DFT results

NH2/NH-terminated β-Si3N4(0001) (6.0 NH2 nm⁻², 6.0 NH nm⁻²), band of the Si-N stretch of NH2 bonded to Hf and Si (the higher in wavenumber of 2 such; 3 modes per cell) at the reacting site after the step N-H* + HfBr4 → N-HfBr3* + HBr, lateral cell size 1.5 nm² | PBEsol (remark: not checked against measurements; the product may have lower forms) | infrared intensity (per cell, field normal to the surface) 73 km/mol
α-cristobalite SiO2(101) with 4.9 single silanols per nm², band of the symmetric C-H stretch of CH3 bonded to Si (3 modes per cell) at the reacting site before the step O-SiMe3* + BCl3 → O-BCl2* + SiMe3Cl (earlier: SiMe3(NMe2) binds at O-H and loses NMe2 as HNMe2), 1.6 nm² cell | r2SCAN+rVV10 (remark: not checked against measurements) | infrared intensity (per cell, field normal to the surface) 2.1 km/mol
hydroxylated monoclinic HfO2(-111), with 2.3 terminal OH and 2.3 bridging OH per nm², band of the bend of OH bonded to two Hf (mixed with the Hf-O stretch of OH bonded to two Hf; the 4th highest in wavenumber of 4 such; one mode per cell) at the reacting site after the step O-HfCl3* + H2O → O-HfCl2(OH)* + HCl (earlier: HfCl4 binds at O-H and loses Cl as HCl), 1.3 nm² cell | rev-vdW-DF2 (remark: not checked against measurements; the product may have lower forms) | infrared intensity (per cell, field normal to the surface) 13 km/mol
Si(001)-2×1 surface without adsorbates, band of the wag of NH2 bonded to Ge (mixed with the Ge-N stretch of NH2 bonded to Ge; one mode per cell) at the reacting site after the step NH3(g) → NH2* + H* (at neighbouring atoms of two dimers in one row (bare Ge and bare Ge)), lateral cell size 2.4 nm² | PBEsol (remark: not checked against measurements; the product may have lower forms; rough, from few k-points) | infrared intensity (per cell, summed over both in-plane directions) 74 km/mol
hydroxylated hexagonal La2O3(0001) surface with 10.0 OH/nm², band of the bend of OH bonded to three La (the highest in wavenumber of 3 such; one mode per cell) at the reacting site after the step O-H* + HfCl4 → O-HfCl3* + HCl, lateral cell size 1.2 nm² | rev-vdW-DF2 (remark: not checked against measurements; one of several forms of this termination; the product may have lower forms) | infrared intensity (per cell, field normal to the surface) 0.2 km/mol
OH-terminated amorphous InGaZnO4 (6.9 OH nm⁻²), band of the wag of SiH2 bonded to two O (mixed with the antisymmetric Si-O stretch of O bonded to Ga and Si; one mode per cell) at the reacting site after the step O-H* + O-SiH3* → (O)2SiH2* + H2 (earlier: SiH3(NiPr2) binds at O-H and loses NiPr2 as HNiPr2), lateral cell size 1.2 nm² | rev-vdW-DF2 (remark: not checked against measurements; one small patch, and a learned potential made the glass; the product may have lower forms) | infrared intensity (per cell, field normal to the surface) 0.2 km/mol
bare tungsten (110) substrate, band of the bend of CH bonded to two C and Ru (the 6th highest in wavenumber of 6 such; 3 modes per cell) at the reacting site after the step RuCp2 → Ru(C5H5)* + C5H5*, lateral cell size 1.1 nm² | PBEsol (remark: not checked against measurements; the product may have lower forms) | infrared intensity (per cell, field normal to the surface) 50 km/mol
bare gold (111) substrate, band of the umbrella of CH3 bonded to Si (3 modes per cell) at the reacting site after the step SiMe3(NMe2) → SiMe3* + NMe2*, lateral cell size 1.2 nm² | r2SCAN+rVV10 (remark: not checked against measurements; the real surface's full reconstruction is left out; the product may have lower forms) | infrared intensity (per cell, field normal to the surface) 1.2 km/mol
bare rhodium (111) substrate, band of the antisymmetric deformation of CH3 bonded to O (2 modes per cell) at the reacting site before the step OMe* → O* + CH3* (earlier: OMe is adsorbed alone), lateral cell size 1.0 nm² | PBEsol (remark: not checked against measurements) | infrared intensity (per cell, field normal to the surface) 0.0 km/mol
hydroxylated α-Al2O3(1-102) surface with 4.1 terminal and 4.1 bridging OH groups per nm², band of the umbrella of CH3 bonded to Si (3 modes per cell) at the reacting site after the step O-H* + SiMe3(NMe2) → O-SiMe3* + HNMe2, lateral cell size 1.2 nm² | PBEsol (remark: not checked against measurements; the product may have lower forms) | infrared intensity (per cell, field normal to the surface) 17 km/mol
β-Ga2O3(010) with no adsorbed species, band of the skeletal bend at N bonded to two C and two Ga (mixed with the Ga-N stretch of N bonded to two C and two Ga; skeletal bend at Ga bonded to N and three O; one mode per cell) at the reacting site after the step SiMe3(NMe2) → SiMe3* + NMe2*, lateral cell size 1.4 nm² | PBEsol (remark: not checked against measurements; the product may have lower forms) | infrared intensity (per cell, field normal to the surface) 14 km/mol
AlN(10-10) fully covered with Al–NH2 and N–H groups (one adsorbate per top-layer Al or N), band of the bend of NH bonded to three Al (mixed with the Mo-O stretch of O bonded to Mo; the lower in wavenumber of 2 such; one mode per cell) at the reacting site after the step N-H* + MoO2Cl2 → N-MoO2Cl* + HCl, lateral cell size 0.9 nm² | r2SCAN+rVV10 (remark: not checked against measurements; the product may have lower forms) | infrared intensity (per cell, field normal to the surface) 11 km/mol